Calculated properties

| compound | space group | method | distance to the next valence band [eV] |
|---|---|---|---|
| strontium zinc bismuth phosphide (Sr₂ZnBiP) | P2₁/m | r2SCAN+rVV10 | 0.59 |
| C₃₀H₃₄P₂S₂ | P1 | r2SCAN+rVV10 | 0.38 |
| CsRbK₂Sb₂O₅ | Cm | r2SCAN | 0.38 |
| ordered Hg₀.₅Cd₀.₅I | R3m | r2SCAN+rVV10 | 0.39 |
| cesium ytterbium chloride (CsYbCl₃) | Pm3̄m | r2SCAN+rVV10 | 0.00 |
| ordered Na₀.₅Li₀.₅InI₂ | P2/m | r2SCAN+rVV10 | 0.81 |
| α′-AlH₃ | - | r2SCAN | 0.18 |
| magnesium zinc telluride (MgZn₂Te₃) | Cc | r2SCAN+rVV10 | 0.00 |
| sodium yttrium bromide (Na₃YBr₆) | P2₁/c | r2SCAN+rVV10 | 0.01 |
| calcium zinc tin fluoride (CaZnSnF₆) | P312 | r2SCAN | 2.14 |
| radium zinc phosphide (RaZn₂P₂) | I4/mmm | r2SCAN | 0.05 |
| Mg₂TaNi₃Bi₃ intermetallic | Cc | r2SCAN | 0.00 |